First-principles data

When Ba4TiN4 [P-1] is calculated with DFT-r2SCAN, the barium 5p occupation number per atom is 5.9, the mean energy of the filled barium 5p states measured from the valence band edge is -12.81 eV, the titanium 3d occupation number per atom is 2.5, the mean energy of the filled titanium 3d states measured from the valence band edge is -1.84 eV, the nitrogen 2p occupation number per atom is 4.5 and the mean energy of the filled nitrogen 2p states measured from the valence band edge is -1.46 eV.